Calculated properties

r2SCAN+rVV10 gives pseudomorphic Hf on clean Ti-terminated TiN(111) an equibiaxial mismatch strain ε_xx = ε_yy relative to the film's own hcp (0001) (tensile > 0) of -6.3 %.
r2SCAN+rVV10 predicts that pseudomorphic Zr on clean Ti-terminated TiN(111) has an equibiaxial mismatch strain ε_xx = ε_yy relative to the film's own hcp (0001) (tensile > 0) of -7.6 %.